Calculated properties

## EtI adsorbed on hydroxylated monoclinic ZrO2(-111), with 4.5 bridging OH per nm², adsorbed without dissociation, 0.75/nm²
RPBE-D3//r2SCAN+rVV10 results
remark: not checked against measurements
adsorption energy, negative when adsorption is favourable: -0.65 eV

## monolayer GeSe in the SnS structure, armchair-direction strain of +4%, laterally clamped, geometry optimization from a polar state
PBEsol results
remark: not checked against measurements
armchair 2D stress σ<sub>ac</sub> (positive = tensile): 0.99 N/m
σ_2D along the zigzag direction (tensile > 0): 0.83 N/m

## Si substituting for Co at the coincidence interface of Si-terminated CoSi2(111) with N-terminated WC-type TaN(0001), lowest-energy position, area per antisite 0.86 nm², commensurate at 7:12 surface cells, twist angle of 10.9°, in-plane strains of -2.2% and -2.2% in TaN
r2SCAN results
remark: an idealized interface, with no sites tried inside the TaN; a lower structure may exist; the clean interface may be only metastable
closest Si-N contact of the antisite atom: 1.81 Å
nearest-neighbour Si-Si distance of the antisite atom: 2.42 Å
Bader charge of the Si antisite: 1.23 e
Hirshfeld local moment of the Si antisite: 0.00 Bohr magnetons
Voronoi volume of the Si antisite: 11.2 Å^3

## dried a-SiO<sub>2</sub> slab with a free OH coverage of 1.4 nm⁻² and strained Si exposed at the surface, O atom (in CO; bonded to C) of reacted CO (inserted into a surface Si-O bond), coverage 0.69 × 10¹⁴ cm⁻²
r2SCAN+rVV10 results
remark: one small patch, and a learned potential made the glass; the surface is metastable, as it has a lower form; other products may be lower
O–C bond length: 1.19 Å
height relative to the topmost heavy atom of the surface before adsorption: 0.3 Å

## gas-phase reaction SbCl2Br → SbCl2 + Br
a collision-limit estimate on ωB97M-V//PBE0-D3(BJ) results
remark: not checked against measurements
log10 of the upper limit to the high-pressure-limit rate constant (s⁻¹) at 200 °C: -12.4
log10 of the upper limit to the high-pressure-limit rate constant (s⁻¹) at 300 °C: -7.4
log10 of the upper limit to the high-pressure-limit rate constant (s⁻¹) at 400 °C: -3.9

## rocksalt TiN [Fm-3m, No. 225], diffusion of the S<sub>N</sub>-V<sub>N</sub> complex, path: the lowest for long-range travel
PBEsol results
remark: not checked against measurements
diffusion barrier: 3.61 eV

## amorphous phase of In-Ga-Zn-O with 2:2:1 cation stoichiometry, H atom (neighbours In at 1.92 Å (which has 6 O), In at 1.98 Å (5 O); nearest O at 2.46 and 2.51 Å) at interstitial H (charge -1; as H on metal; nearest metals In at 1.9 Å, In at 2.0 Å, Ga at 2.8 Å, Ga at 3.0 Å and In at 3.3 Å)
LAK on r2SCAN geometries results
remark: such values missed their lab check, which had only other elements; a learned potential made the glass; usually not the lowest form at this charge
²H QCC (C_Q): -0.033 MHz
η (EFG): 0.84

## Si(100)-(2×1):H,OH (one of each per dimer, OH at the same end of every dimer in a row), band of the O-H stretch of OH bonded to Si (2 modes per cell) at the reacting site before the step O-H* + MoO2Cl2 → O-MoO2Cl* + HCl, cell area 1.2 nm²
rev-vdW-DF2 results
intensity-weighted mean harmonic frequency: 3650 1/cm

## L12 Pt<sub>3</sub>In, geometry optimized at the r²SCAN level
r2SCAN results
ρ₀λ figure of merit in the constant-mean-free-path approximation: 9.75 ×10⁻¹⁶ Ω m²

## the reaction SiHCl* → SiCl* + H* on Mo(110)
optB88-vdW//rev-vdW-DF2 results
remark: the same calculation in rev-vdW-DF2 missed its lab check
activation energy from the adsorbed reactant: 0.12 eV

## the gas-phase ion-pair formation e⁻ + HfEtCl → HfEt⁺ (rearranged) + Cl⁻ + e⁻
ωB97M-V//ωB97X-D3(BJ) results
remark: not checked against measurements; the spin-orbit correction may lower a closed shell slightly too much; spin-contaminated
0 K thermochemical threshold energy: 7.95 eV

## NbRhSi [Pnma], r2SCAN structure, axes b < a < c
PBEsol + Boltzmann transport with a constant relaxation time results
remark: the same calculation in r2SCAN missed its lab check on Hall coefficients for a constant mean free path; the mean Hall coefficient's sign depends on the scattering that is assumed
initial slope dρ_H/dB of the ordinary Hall resistivity for B ∥ a at 295 K (negative if electron-like): -1.88 ×10⁻¹⁰ m³/C
normal Hall coefficient at 295 K (low field along b, negative for n-type conduction): 2.39 ×10⁻¹⁰ m³/C
low-field ordinary Hall coefficient R<sub>H</sub> at 295 K for B ∥ c: -17.7 ×10⁻¹⁰ m³/C
directional mean of the ordinary Hall coefficient for ω<sub>cτ</sub> ≪ 1 at 295 K (R<sub>H</sub> < 0 for electrons): -5.73 ×10⁻¹⁰ m³/C

## amorphous oxide of In and Ga in the atomic ratio 1:2, O atom (bonded to 1 In and 2 Ga; 3.76 Å from the defect) at an O vacancy (charge 0; the missing O was bonded to 1 In and 2 Ga; nearest metals Ga at 1.6 Å, Ga at 1.8 Å, In at 2.2 Å, Ga at 3.2 Å and Ga at 3.5 Å)
r2SCAN results
remark: not checked against measurements; a learned potential made the glass; with the core hole its sign may differ
initial-state O 1s core-level shift (CLS) from the mean O binding energy in the defect-free film: -0.73 eV
initial-state contribution to the O 1s binding energy shift, referenced to the same atom with no defect present: 0.16 eV

## V_O defect in the interface region of a-SiO<sub>2</sub> on a-InGaZnO<sub>4</sub>, 5.9 Å into the amorphous SiO2 from interface 2, total charge 0, reaction: Si-Si + H2O → Si-OH + H-Si
r2SCAN results
remark: one path at one site in one model; not checked against measurements
E<sub>IS</sub> relative to neutral site + H<sub>2</sub>O(g): -0.32 eV
energy of the transition state with respect to the neutral site plus free H<sub>2</sub>O: 1.55 eV
E<sub>FS</sub> relative to neutral site + H<sub>2</sub>O(g): -0.31 eV

## missing oxygen atom in a low-density amorphous InGaZnO<sub>4</sub> network of 4.75 g/cm³, model 1 (168 atoms/cell), Fermi level at E<sub>C</sub>, reservoir ½O<sub>2</sub>
HSE06 results
remark: a learned potential made the glass; not checked against measurements
E<sub>f</sub> + E<sub>m</sub> (lowest formation energy, long-range migration barrier), q = +2: 4.37 eV

## cluster of 5 Mo atoms on Ru(0001) precovered with 0.25 ML of O at hcp sites in a (2×2) pattern
r2SCAN+rVV10 results
remark: the slab's magnetism may be an artefact; this method missed its lab check; reactions weren't searched for, so a lower one may exist
energy of the configuration with broken surface bonds relative to the lowest-energy intact one: -6.75 eV

## the hcp Ru(0001) / 3.5 O atoms per nm² / fcc Rh(111) junction, listed from the bottom up, strained by up to 0.3%, close-packed rows parallel
r2SCAN results
remark: an idealized interface; a lower structure may exist
areal Bader charge density of the O: -2.9 e/nm²

## gas-phase dissociative electron attachment e⁻ + VO(OMe) → V(OMe) + O⁻
r2SCAN-D4//ωB97X-D3(BJ) results
remark: not checked against measurements
0 K thermochemical threshold energy: 4.94 eV

## SiO2 on Si(001) (model 3), Si atom (bonded to 4 O at 1.61 to 1.62 Å; 5.8 Å into the amorphous SiO2 from the interface) in a stack
r2SCAN ΔSCF on HSE06 geometries results
remark: atoms' shifts narrowly missed their lab check; one small model of the interface; the frozen core made Si's shifts 12% too large in test molecules; includes this model's interface dipole
Si 2p XPS peak shift towards higher binding energy from the average position inside the elemental silicon: 4.26 eV

## Si–Ge bond-breaking reaction of water with SiH<sub>2</sub>(GeH<sub>3</sub>)-GeH<sub>3</sub> (a cluster mimicking SiGe) promoted by aqueous ethane-1,2-diamine, associative attack at 1 molar etchant, with 3 more water molecules included explicitly
ωB97M-V/SMD//B3LYP-D4 results
remark: this method missed its lab check; the change with temperature is unreliable; ωB97M-V's barriers for Ge and SiGe are far above those from measured etch rates
ΔG‡ at 80 °C (maximum rise in G from the reactants or any prior minimum): 79.8 kJ mol⁻¹
per-bond log10 TST rate (rate in s⁻¹) for 1 M etchant at T = 80 °C: 1.1

## the reaction AlBrI* → AlI* + Br* on Al-terminated Al3Ta(110)
harmonic transition-state theory on optB88-vdW//rev-vdW-DF2 results
remark: the same calculation in rev-vdW-DF2 missed its lab check on barriers
200 °C forward rate constant, log10(k/s⁻¹): 8.0
300 °C forward rate constant, log10(k/s⁻¹): 8.7
400 °C forward rate constant, log10(k/s⁻¹): 9.3

## amorphous Si<sub>3</sub>N<sub>4</sub> surface with 4.3 NH<sub>2</sub> nm⁻² and 4.3 NH nm⁻², reaction N-H* + HfCp(NMe2)3 → N-Hf(C5H5)(NMe2)2* + HNMe2 (HfCp(NMe2)3 = (cyclopentadienyl)tris(dimethylamido)hafnium) at a full inhibitor layer of butylamine (bound by BuNH2 → C4H11N*; 1.7 per nm²), 1.16 nm² supercell
optB88-vdW//r2SCAN+rVV10 results
remark: not checked against measurements; its edge-sharing tetrahedra may be unusually reactive; one patch of a glass that a learned potential made; the separated products may be too high; the slab has a lower form
ΔE<sub>rxn</sub> (separated reactants → separated products): -0.79 eV

## Br on S's site in free-standing monolayer 1T-PtS2
r2SCAN+rVV10 + SOC results
remark: such values missed their lab check
(+/0) thermodynamic transition level above the valence band edge: 0.97 eV
(+/0) thermodynamic transition level below the conduction band edge: 1.05 eV
defect level ε(+1/0) with respect to the vacuum level: -5.63 eV
(0/-) thermodynamic transition level above the valence band edge: 1.99 eV
(0/-) thermodynamic transition level below the conduction band edge: 0.03 eV
defect level ε(0/-1) with respect to the vacuum level: -4.61 eV

## a-WO<sub>3</sub> surface (4.1 OH nm⁻²) representing the native oxide of tungsten, reaction MoCl5 → MoCl4* + Cl*, 1.46 nm² supercell
r2SCAN+rVV10 results
remark: this method missed its lab check on barriers; one patch of a glass that a learned potential made; the saddle may be that of another motion
surface reaction barrier starting from the adsorbed state: 0.70 eV
transition-state energy relative to the separated reactants: -0.74 eV

## amorphous phase of In-Ga-Zn-O with 4:1:1 cation stoichiometry, O atom (bonded to 2 In and 2 Ga at 1.87 to 2.22 Å), defect-free, melt-quenched sample 4
r2SCAN results
remark: such values missed their lab check; a learned potential made the glass
oxygen-17 quadrupolar coupling C_Q: 3.07 MHz
η (EFG): 0.41

## NiAl [Pm-3m, No. 221], [111] tensile test at a constant confining pressure of 4 GPa, other stresses relaxed, stress and strain measured from the hydrostatically compressed state
r2SCAN results
remark: past the first instability in r2SCAN
transverse strain ε_[1-10] under an applied tensile strain of 15%: -3.0 %
transverse strain ε_[1-10] under an applied tensile strain of 17.5%: -3.5 %
transverse strain ε_[1-10] under an applied tensile strain of 20%: -4.0 %
transverse strain ε_[1-10] under an applied tensile strain of 22.5%: -4.5 %
transverse strain ε_[1-10] under an applied tensile strain of 25%: -5.0 %
transverse strain ε_[1-10] under an applied tensile strain of 27.5%: -5.4 %

## RuAl/Al<sub>0.67</sub>Sc<sub>0.33</sub>N/RuAl stack in short circuit ((0001)-oriented wurtzite film, Ru-terminated (001) electrodes), abrupt-interface single-domain slab with 8 cation planes, minority cations forming ordered zigzag chains, film lattice imposed in plane on CsCl-type RuAl
RPBE on r2SCAN+rVV10 geometries results
remark: not checked against measurements; the electrode is strained by up to 5.5%
normal component of the electric field within the film (negative if directed against the polarisation): -3.4 MV/cm

## clean Ir(111) single-crystal surface, ordered monolayer of the thiol C18H38S (R-SH → RS* + ½ H2, R = octadecyl), grafting density 4.49 molecules/nm², 2 per simulation cell
r2SCAN+rVV10 on rev-vdW-DF2 geometries results
remark: not checked against measurements
φ (uncoated substrate): 5.64 eV

## gaseous CF3OCF3, name: bis(trifluoromethyl) ether
PBE0-D3(BJ)//ωB97X-D3(BJ) results
vertical ionisation energy (VIE): 13.86 eV
AIE: 12.78 eV

## N on O's site in amorphous In-Ga-Zn oxide (In:Ga:Zn = 1:2:1), at an O site originally bonded to Ga at 1.82 Å, Ga at 1.85 Å, Ga at 2.09 Å
HISS results
remark: a learned potential made the glass; not checked against measurements, and a related check on crystals missed; one site in one model; includes a lasting rearrangement of the glass
(+/-) thermodynamic transition level below the conduction band edge: 0.93 eV
(+/-) thermodynamic transition level above the valence band edge: 2.56 eV

## N2H4 adsorbed on bare β-Ga2O3(010), coverage 0.73 per nm², intact
rev-vdW-DF2//r2SCAN+rVV10 results
remark: the surface is metastable, as it has a lower form
adsorption energy, negative when adsorption is favourable: -2.94 eV

## Cd impurity at the (10-12) symmetric tilt boundary with [1-210] tilt axis in hexagonal close-packed Ti, 0.81 nm² per solute atom
PBEsol results
remark: the same calculation in r2SCAN missed its lab check
segregation energy at the preferred site with respect to the substitutional position in bulk Ti (negative = exothermic): -0.13 eV